{"formula": "TiCrCo4", "sg": "F-43m", "case": "Ti_Co^× defect, 24-atom simulation cell, with respect to the elemental phases", "xc": "PBE", "defect formation enthalpy ΔHf [eV]": -0.16}